Calculated properties

Calculations on hexagonal B₆PdTi₄ (No. 187) with DFT-r2SCAN yield an E_form of -0.97 eV/atom.
Calculations on rhombohedral CuO₂V (No. 166) (temperature: 300, grain: 50) with Boltzmann equation in PET-OMat, on a structure that the potential relaxed and DFT didn't yield a κ_l,avg (grain size 50 nm, 300 K, MLIP-BTE) of 10.36 W/m-K.
With DFT-r2SCAN, we obtain for orthorhombic CoNiPtSi₆ (No. 44) a magnetic moment of 0.00 Bohr magnetons per atom.
With DFT-r2SCAN, we obtain for rhombohedral AuS₂Sc (No. 166) a compression modulus of 71 GPa.
Calculations on a (112̄0)-oriented rhombohedral GaNO₂Zn₂ surface (No. 160) with DFT-r2SCAN yield an ionization potential (IP) of 5.80 eV.
Calculations on CrO(OH) (Pmn21) with HSE06, on the structure from r²SCAN+U, of the electrons alone, at long wavelengths yield a birefringence δ of 0.013 and a RI of 2.118. Experimentally, CrO(OH) (phase not stated) has a refractive index of 1.975 (at 589 nm, along c).
With r²SCAN+U, quasi-harmonic to first order, we obtain for MgRh2TiO6 (R3) a directionally averaged coefficient of linear thermal expansion α_L at 300 K from r2SCAN+U of 5.4 10⁻⁶/K, a r²SCAN+U average coefficient of linear thermal expansion between 300 and 1000 K of 7.0 10⁻⁶/K, a r2SCAN+U Grüneisen parameter γ at 300 K of 1.15 and a (∂p/∂T)_V (300 K, r2SCAN+U) of 3.35 MPa/K.
Calculations on rhombohedral AlH₆LiRu (No. 146) with r²SCAN with the gap of HSE06, with independent particles yield a max. principal RI (λ = 450 nm) of 2.25.